At the PBEsol level, the neutral Rb self-interstitial (Rb_i) in rock-salt BrRb (Fm-3m) (32-atom cell, Br-rich) (remark: doubtful) shows a formation energy of 5.9 eV.